a 4-atom Au cluster on bare Si(100), with buckled dimers (p(2×2)), lowest form found, unreacted with the surface by GGA-PBEsol (remark: the same calculation in r2SCAN+rVV10 missed its lab check; may include a change of the surface itself; rests on an intact structure that is metastable against reacting with the surface) → E_b/n relative to isolated adatoms (positive = attractive) 0.10 eV, adatom detachment energy (one atom, final state an isolated adatom) 0.37 eV
Mo(110)-(2×1)-O surface (0.5 ML, threefold hollow sites), reaction N2H4 → NHNH2* + H* (dissociative adsorption), 1.12 nm² cell by rev-vdW-DF2//r2SCAN+rVV10 (remark: r2SCAN+rVV10 missed its lab check on barriers) → transition-state energy relative to the adsorbed state 0.61 eV, E_TS relative to separated reactants -0.96 eV, ΔE‡_rev 0.70 eV
GeH₄ on the AlN(0001) surface with 3/4 ML NH₂ and 1/4 ML NH₃ on the top Al atoms, coverage 1.00 per nm², intact by HSE06-D3//r2SCAN+rVV10 (remark: not checked against measurements; the slab has an unscreened polarization field) → adsorption energy, defined as E(adsorbate/surface) − E(surface) − E(free adsorbate) -0.27 eV
amorphous In-Ga-Zn oxide (In:Ga:Zn = 3:1:2), Zn atom (neighbours O at 1.93, 1.95 and 2.04 Å; H at 1.63 Å; nearest metal Zn at 2.88 Å; 1.63 Å from the defect) at an O vacancy holding one H (charge -1; as H on metal; the missing O was bonded to 2 In, 1 Ga and 1 Zn; nearest metals Zn at 1.9 Å, Ga at 2.0 Å, In at 2.1 Å, In at 2.4 Å and Ga at 3.4 Å) by HSE06 on r2SCAN geometries (remark: such values missed their lab check; a learned potential made the glass; it may ionize in a larger cell; metals trap two of the electrons, and in HSE06 such forms are almost never as stable as charge +1) → ⁶⁷Zn quadrupole coupling constant (C_Q) 15.4 MHz, η_Q 0.41